Simulation summary

* a-GaSbTe (atomic ratio Ga:Sb:Te = 14:21:65): r2SCAN meta-GGA (remark: a learned potential made the glass) static dielectric constant ε$_{0}$ 34.2
* amorphous Si85Al9Sr6 oxide: r2SCAN with HSE06's shift (remark: a learned potential made the glass) calculated Tauc-plot optical bandgap 7.13 eV, n at 633 nm 1.496
* glassy B$_{25}$Co$_{16}$Fe$_{51}$Zr$_{8}$: r2SCAN meta-GGA (remark: a learned potential made the glass) volumetric mass density 7.295 g/cm³, average coordination number Z 11.9, bond length (mean) 2.483 Å, formation energy -0.0629 eV per atom
* a-Hf$_{17.7}$Ta$_{10.1}$Ti$_{3.8}$O$_{68.4}$: r2SCAN meta-GGA (remark: a learned potential made the glass) static dielectric constant ε$_{0}$ 19.9
* a-FeSiB (atomic ratio Fe:Si:B = 58:8:34): r2SCAN meta-GGA (remark: a learned potential made the glass) volumetric mass density 6.713 g/cm³, average coordination number Z 11.5, bond length (mean) 2.369 Å, formation energy -0.0440 eV per atom
* amorphous Ge25Sb20As18S37: r2SCAN+rVV10 (remark: a learned potential made the glass) volumetric mass density 4.292 g/cm³, E-modulus 29.6 GPa, average coordination number Z 2.91, bond length (mean) 2.462 Å, formation energy -0.0901 eV per atom
* a-Hf$_{24}$Si$_{9.3}$O$_{66.7}$: r2SCAN meta-GGA (remark: a learned potential made the glass) static dielectric constant ε$_{0}$ 13.6
* amorphous Si91Zr9 oxynitride with 50% N: r2SCAN+rVV10 (remark: a learned potential made the glass) volumetric mass density 2.949 g/cm³, E-modulus 146 GPa, average number of nearest neighbors per cation 4.14, bond length (mean) 1.751 Å, formation energy -1.96 eV per atom
* a-Si$_{17.4}$B$_{7.4}$Al$_{5.3}$Ti$_{5.3}$O$_{64.5}$: r2SCAN meta-GGA (remark: a learned potential made the glass) static dielectric constant ε$_{0}$ 5.45
* a-In$_{0.56}$Zn$_{0.36}$Ge$_{0.08}$O$_{1.36}$: r2SCAN meta-GGA (remark: a learned potential made the glass) static dielectric constant ε$_{0}$ 15.2
* amorphous Hf37La31Al25Ta7 oxide: r2SCAN meta-GGA (remark: a learned potential made the glass) static dielectric constant ε$_{0}$ 17.8
* a-Nb$_{14.1}$La$_{8.9}$Al$_{6.9}$Bi$_{4.5}$O$_{65.6}$: r2SCAN with HSE06's shift (remark: a learned potential made the glass) calculated Tauc-plot optical bandgap 4.09 eV, n at 633 nm 2.115
* a-La$_{28.1}$Ti$_{9.9}$O$_{62}$: r2SCAN+rVV10 (remark: a learned potential made the glass) volumetric mass density 5.803 g/cm³, E-modulus 89.2 GPa, average number of nearest neighbors per cation 6.51, bond length (mean) 2.369 Å, formation energy -3.66 eV per atom
* amorphous Zr41Hf39Nb20 oxide: r2SCAN with HSE06's shift (remark: a learned potential made the glass) calculated Tauc-plot optical bandgap 4.38 eV, n at 633 nm 2.190
* amorphous Si50Hf19Zr18Ta13 oxide: r2SCAN with HSE06's shift (remark: a learned potential made the glass) calculated Tauc-plot optical bandgap 5.39 eV, n at 633 nm 1.788
* amorphous Zr67Hf17Ba16 oxide: r2SCAN+rVV10 (remark: a learned potential made the glass) volumetric mass density 6.025 g/cm³, E-modulus 116 GPa, average number of nearest neighbors per cation 6.54, bond length (mean) 2.260 Å, formation energy -3.64 eV per atom
* SiSrO$_{x}$N$_{y}$ glass (Si:Sr = 78:22, O:N = 41:59): r2SCAN meta-GGA (remark: a learned potential made the glass) static dielectric constant ε$_{0}$ 9.60
* a-SiC$_{0.059}$N$_{0.118}$ (2.381 g/cm3): r2SCAN+rVV10 (remark: a learned potential made the glass) E-modulus 127 GPa, bond length (mean) 2.235 Å, formation energy 0.0780 eV per atom, hydrostatic pressure -2.0 GPa
* amorphous Zr39La32Ti29 oxide: r2SCAN+rVV10 (remark: a learned potential made the glass) volumetric mass density 5.367 g/cm³, E-modulus 104 GPa, average number of nearest neighbors per cation 6.43, bond length (mean) 2.225 Å, formation energy -3.63 eV per atom
* a-Zr$_{25.7}$Ge$_{1.7}$Te$_{6}$O$_{66.7}$: r2SCAN+rVV10 (remark: a learned potential made the glass) volumetric mass density 5.336 g/cm³, E-modulus 101 GPa, average number of nearest neighbors per cation 5.89, bond length (mean) 2.093 Å, formation energy -3.09 eV per atom
* a-Sc$_{20}$Y$_{20}$O$_{60}$: r2SCAN+rVV10 (remark: a learned potential made the glass) volumetric mass density 4.514 g/cm³, E-modulus 121 GPa, average number of nearest neighbors per cation 5.93, bond length (mean) 2.200 Å, formation energy -3.80 eV per atom
* a-Ta$_{19.3}$Si$_{6.9}$Hf$_{3.9}$O$_{69.9}$: r2SCAN meta-GGA (remark: a learned potential made the glass) static dielectric constant ε$_{0}$ 13.3
* amorphous Ge37Si24Se39: r2SCAN+rVV10 (remark: a learned potential made the glass) volumetric mass density 4.187 g/cm³, E-modulus 44.7 GPa, average coordination number Z 3.22, bond length (mean) 2.408 Å, formation energy -0.0865 eV per atom
* a-Nb$_{18.5}$Si$_{8.8}$Te$_{3}$O$_{69.7}$: r2SCAN meta-GGA (remark: a learned potential made the glass) static dielectric constant ε$_{0}$ 14.6
* a-Hf$_{28.9}$Al$_{11.3}$O$_{29.9}$N$_{29.9}$: r2SCAN+rVV10 (remark: a learned potential made the glass) volumetric mass density 8.497 g/cm³, E-modulus 171 GPa, average number of nearest neighbors per cation 5.38, bond length (mean) 2.069 Å, formation energy -2.57 eV per atom
* a-Al$_{15.4}$Si$_{15.4}$Ba$_{7.7}$O$_{61.5}$: r2SCAN+rVV10 (remark: a learned potential made the glass) volumetric mass density 3.277 g/cm³, E-modulus 72.2 GPa, average number of nearest neighbors per cation 4.83, bond length (mean) 2.078 Å, formation energy -3.17 eV per atom
* amorphous C61Si25H14 at 2.290 g/cm³: r2SCAN+rVV10 (remark: a learned potential made the glass) E-modulus 163 GPa, average coordination number Z 3.53, bond length (mean) 1.753 Å, formation energy 0.372 eV per atom, hydrostatic pressure 0.45 GPa
* a-Si$_{19.2}$P$_{5.3}$Ti$_{5}$B$_{3.6}$O$_{66.9}$: r2SCAN+rVV10 (remark: a learned potential made the glass) volumetric mass density 2.363 g/cm³, E-modulus 54.3 GPa, average number of nearest neighbors per cation 3.99, bond length (mean) 1.627 Å, formation energy -2.84 eV per atom
* a-Al$_{24.3}$Si$_{6}$Hf$_{3.7}$Zr$_{3.4}$O$_{62.6}$: r2SCAN meta-GGA (remark: a learned potential made the glass) static dielectric constant ε$_{0}$ 9.60
* a-Sn$_{19.4}$In$_{6.5}$W$_{6.5}$O$_{67.7}$: r2SCAN with HSE06's shift (remark: a learned potential made the glass) calculated Tauc-plot optical bandgap 3.33 eV, n at 633 nm 2.075
* a-GaSbTeSe (atomic ratio Ga:Sb:Te:Se = 17:27:50:6): r2SCAN with HSE06's shift (remark: a learned potential made the glass) n at 1550 nm 4.388
* a-SbTeSe (atomic ratio Sb:Te:Se = 10:44:46): r2SCAN+rVV10 (remark: a learned potential made the glass) volumetric mass density 5.255 g/cm³, E-modulus 17.7 GPa, bond length (mean) 2.655 Å, formation energy 0.0437 eV per atom